Computed values

We ran PBEsol on W₂Re (Fmmm) (+2% isotropic strain within the (001) plane) and found that its volume is 15.7 Å³/atom. When ordered W₀.₈₇₅Mo₀.₁₂₅ (C2/m) (+0.5% isotropic strain within the (001) plane) is calculated with PBE, the lattice constant a is 5.539 Å, the lattice constant b is 18.11 Å, the lattice constant c is 2.747 Å, the density is 17.70 g/cm³, the mean distance to the nearest neighbour is 2.747 Å and the shortest distance from Mo to its first shell of neighbours is 2.747 Å. When Fe₄SbB₃O₁₀ (Cm) is calculated with PBE+U, the largest spin moment on one atom is 3.760 μB. We ran PET-OMat-S (machine-learned potential) on Co₆ZrSiGe₅ (P6̄m2) (remark: without LO-TO splitting) and found that its highest zone-center phonon is 387 cm-1. When Co3Au3Al2 (Fmmm) is calculated with EAM (force field) (remark: without LO-TO splitting), the highest zone-center phonon is 298 cm-1. When Zn₃S₂Te (P3m1) is calculated with PBE, the bulk modulus is 57 GPa. We ran HSE06@PBE on an isolated sheet of GeS (in-plane εxx = εyy = +1%) and found that its calculated band gap is 2.53 eV. We ran LDA on ordered Hg₀.₂₅Zn₀.₇₅S (Pm) (pressure: 4.5 GPa) and found that its volume is 19.4 Å³/atom.